First-principles data

HfZrC₂ [P4/mmm] by GGA-PBEsol → mean atomic volume 12.5 Å^3/atom
diamond-cubic Ge [Fd-3m], (001) surface, 5.7 Å film, hydrogen-capped by optB88-vdW → VBM depth below vacuum 5.27 eV
Sc₂TiSiO₇ [Cm] by LDA → minimum atomic pair distance r_min 1.615 angstrom
CoNiAl₂ [P4/mmm] by GGA-PBE → electronic density of states near the Fermi level (within about 0.4 eV) 0.478 states/eV per atom, DOS spin polarization near EF 11.83 %, largest local spin magnetic moment μ_spin 0.542 μ_B
InGa₂SbAs₂ [C2] by r²SCAN → density ρ 5.471 g/cc, average nearest-neighbour interatomic distance 2.543 angstrom, average distance between Ga and its 4 nearest neighbours 2.533 angstrom
Ca₂InN (001) surface [Cmcm], 5.0-Å-thick slab by GGA-PBE → average nearest-neighbour interatomic distance 2.482 angstrom, distance between the top and bottom atomic planes of the slab 2.706 angstrom, minimum atomic pair distance r_min 2.335 angstrom
MnFeNi [Pmmm] by MEAM (force field) → bulk modulus B 166 GPa
TiGeO₄ (010) surface [Cmmm], 9.6-Å-thick slab by GGA-PBEsol → average nearest-neighbour interatomic distance 1.881 angstrom, distance between the top and bottom atomic planes of the slab 8.923 angstrom, minimum atomic pair distance r_min 1.812 angstrom